{"formula": "cyclo-CH2CH2CH2CHCH adsorbed on Cu(111)", "xc": "detailed balance with unit sticking on optB88-vdW//rev-vdW-DF2", "remark": "the same calculation in rev-vdW-DF2 missed its lab check on binding energies", "log10 k_des (s⁻¹) at 200 °C": 10.1, "log10 k_des (s⁻¹) at 300 °C": 11.1, "log10 k_des (s⁻¹) at 400 °C": 11.9}
{"formula": "AlClI2 adspecies on the Al termination of CuAl2(001) (theta phase)", "xc": "detailed balance with unit sticking on rev-vdW-DF2", "remark": "this method missed its lab check on binding energies", "log10 k_des (s⁻¹) at 200 °C": -4.6, "log10 k_des (s⁻¹) at 300 °C": -0.9, "log10 k_des (s⁻¹) at 400 °C": 1.7}
{"formula": "C6H6 adsorbed on W(110)", "xc": "detailed balance with unit sticking on optB88-vdW//rev-vdW-DF2", "remark": "the same calculation in rev-vdW-DF2 missed its lab check on binding energies", "log10 k_des (s⁻¹) at 200 °C": -7.8, "log10 k_des (s⁻¹) at 300 °C": -3.5, "log10 k_des (s⁻¹) at 400 °C": -0.6}
{"formula": "HiPr-amd adsorbed on Co(0001)", "case": "HiPr-amd: N,N'-diisopropylacetamidine", "xc": "detailed balance with unit sticking on rev-vdW-DF2", "remark": "this method missed its lab check on binding energies", "log10 k_des (s⁻¹) at 200 °C": 5.0, "log10 k_des (s⁻¹) at 300 °C": 7.7, "log10 k_des (s⁻¹) at 400 °C": 9.6}
{"formula": "single-atom F adsorbate on the Ru(0001) facet", "xc": "detailed balance with unit sticking on RPBE//rev-vdW-DF2", "remark": "the same calculation in rev-vdW-DF2 missed its lab check on binding energies", "log10 k_des (s⁻¹) at 200 °C": -25.0, "log10 k_des (s⁻¹) at 300 °C": -18.2, "log10 k_des (s⁻¹) at 400 °C": -13.4}
{"formula": "CH3CHCH2 adsorbate on an ε-TaN(10-11) slab with N termination", "xc": "detailed balance with unit sticking on rev-vdW-DF2", "remark": "this method missed its lab check on binding energies", "log10 k_des (s⁻¹) at 200 °C": -3.7, "log10 k_des (s⁻¹) at 300 °C": 0.1, "log10 k_des (s⁻¹) at 400 °C": 2.7}
{"formula": "F(ads) as an atomic adsorbate on Si-terminated CoSi2(111)", "xc": "detailed balance with unit sticking on rev-vdW-DF2", "remark": "this method missed its lab check on binding energies", "log10 k_des (s⁻¹) at 200 °C": -38.0, "log10 k_des (s⁻¹) at 300 °C": -28.8, "log10 k_des (s⁻¹) at 400 °C": -22.4}
{"formula": "TiF3 on the Si-terminated C49-TiSi2(021) surface (a < c < b)", "xc": "detailed balance with unit sticking on RPBE//rev-vdW-DF2", "remark": "the same calculation in rev-vdW-DF2 missed its lab check on binding energies; the surface itself rearranges", "log10 k_des (s⁻¹) at 200 °C": 5.9, "log10 k_des (s⁻¹) at 300 °C": 8.0, "log10 k_des (s⁻¹) at 400 °C": 9.4}